| formula | system | theory | remark | Gibbs free energy of the first transition state (Si-O bond formation) relative to the separated reactants at 25 °C [kJ mol⁻¹] |
|---|---|---|---|---|
| Si-O bond breaking by liquid water in a cluster model of HSQ (SiH2(OSiH3)-OSiH3) | 3 further explicit waters, in pure water, associative path | ωB97M-V/SMD//B3LYP-D4 | this method missed its lab check; in ωB97M-V/SMD it lies below a neighboring minimum, so is no barrier from that side; the vibrations don't confirm a saddle | 39.9 |